DFT results

1. ordered NbWSe₃.₅Te₀.₅ (Cm), -1.5% biaxial strain in the (100) plane: LDA volume 20 Å³ per atom
2. 1T-titanium ditelluride, -2.4% biaxial strain in the (0001) plane, other dimensions held: LDA density of states within about 0.2 eV of the Fermi level 0.501 states/eV per atom, mean Fermi velocity 4.488 10⁵ m/s